Relaxed structures from a DFT study of the reaction MoO2(acac)2* → MoO2(acac)* + acac* on Mo(110) precovered with 11.4 Si per nm²

They can include metastable forms and reference structures, such as a clean host or a free molecule. Learned potentials proposed many of the starting structures, and made any amorphous part.

A slab (Mo100Si20), relaxed in rev-vdW-DF2 with the first 50 atoms held:
120
Lattice="13.6343 0 0 -4.5448 12.8545 0 0 0 27.5" pbc="T T F"
Mo 0 0 6
Mo 2.727 0 6
Mo 5.454 0 6
Mo 8.181 0 6
Mo 10.907 0 6
Mo -0.909 2.571 6
Mo 1.818 2.571 6
Mo 4.545 2.571 6
Mo 7.272 2.571 6
Mo 9.998 2.571 6
Mo -1.818 5.142 6
Mo 0.909 5.142 6
Mo 3.636 5.142 6
Mo 6.363 5.142 6
Mo 9.089 5.142 6
Mo -2.727 7.713 6
Mo 0 7.713 6
Mo 2.727 7.713 6
Mo 5.454 7.713 6
Mo 8.181 7.713 6
Mo -3.636 10.284 6
Mo -0.909 10.284 6
Mo 1.818 10.284 6
Mo 4.545 10.284 6
Mo 7.272 10.284 6
Mo 0.909 1.286 8.226
Mo 3.636 1.286 8.226
Mo 6.363 1.286 8.226
Mo 9.089 1.286 8.226
Mo 11.816 1.286 8.226
Mo 0 3.856 8.226
Mo 2.727 3.856 8.226
Mo 5.454 3.856 8.226
Mo 8.181 3.856 8.226
Mo 10.907 3.856 8.226
Mo -0.909 6.427 8.226
Mo 1.818 6.427 8.226
Mo 4.545 6.427 8.226
Mo 7.272 6.427 8.226
Mo 9.999 6.427 8.226
Mo -1.818 8.998 8.226
Mo 0.909 8.998 8.226
Mo 3.636 8.998 8.226
Mo 6.363 8.998 8.226
Mo 9.089 8.998 8.226
Mo -2.727 11.569 8.226
Mo 0 11.569 8.226
Mo 2.727 11.569 8.226
Mo 5.454 11.569 8.226
Mo 8.181 11.569 8.226
Mo 4.543 2.546 10.449
Mo 7.275 2.549 10.449
Mo 9.995 2.55 10.445
Mo -1.813 5.149 10.436
Mo 0.911 5.133 10.43
Mo 3.642 5.147 10.435
Mo 6.365 5.138 10.419
Mo 9.094 5.143 10.436
Mo -0.002 7.721 10.43
Mo 2.722 7.706 10.436
Mo 5.449 7.712 10.436
Mo 8.178 7.716 10.419
Mo 10.901 7.707 10.435
Mo -3.634 10.309 10.448
Mo 4.548 10.305 10.445
Mo 7.268 10.306 10.449
Mo 0 0.003 10.462
Mo 2.727 0 10.459
Mo 10.911 0.01 10.459
Mo 1.818 2.55 10.453
Mo -0.905 2.56 10.466
Mo -0.909 10.305 10.453
Mo 1.814 10.294 10.467
Mo 3.633 12.845 10.459
Mo 0.909 12.852 10.462
Mo 0.033 3.895 12.644
Mo 2.779 3.877 12.626
Mo 5.5 3.866 12.6
Mo 8.216 3.879 12.635
Mo 10.927 3.865 12.605
Mo 7.271 6.427 12.613
Mo -1.871 8.977 12.625
Mo 0.876 8.959 12.645
Mo 3.616 8.989 12.606
Mo 6.326 8.975 12.634
Mo 9.043 8.988 12.6
Mo 0.882 1.279 12.668
Mo 3.607 1.268 12.676
Mo 6.338 1.257 12.659
Mo 9.052 1.262 12.664
Mo 11.789 1.278 12.689
Mo -0.901 6.44 12.651
Mo 1.81 6.414 12.651
Mo 4.55 6.423 12.685
Mo 9.993 6.431 12.686
Mo -2.698 11.586 12.676
Mo 0.027 11.576 12.667
Mo 2.754 11.576 12.69
Mo 5.491 11.592 12.664
Mo 8.205 11.597 12.659
Si 7.395 2.427 14.646
Si 1.891 2.5 14.648
Si -0.982 10.356 14.646
Si 7.148 10.427 14.646
Si 4.758 2.347 14.658
Si 10.101 2.414 14.658
Si -0.737 2.45 14.673
Si -1.333 4.934 14.696
Si 2.243 7.92 14.697
Si 1.645 10.405 14.673
Si 4.444 10.439 14.658
Si 9.786 10.507 14.659
Si 4.49 4.779 14.821
Si 7.036 4.963 14.757
Si 7.509 7.892 14.756
Si 10.055 8.075 14.821
Si 9.833 4.829 14.854
Si 2.014 4.956 14.888
Si -1.103 7.902 14.887
Si 4.712 8.024 14.853
